{"formula": "β-Si3N4(0001) (6.0 OH/nm², 6.0 NH/nm²) after uptake of 2.7 HCl/nm²", "case": "1.50 nm² surface cell", "xc": "r2SCAN+rVV10", "remark": "a rebuilt layer, which a real surface needn't reach; from a provisional projection; the starting surface has a lower form", "ICOHP(Cl-Si), mean for added Cl bonded to 1 Si [eV]": -7.65, "ICOBI-derived mean bond order of Cl–Si bonds formed by added Cl having 1 Si in the first coordination shell": 0.85}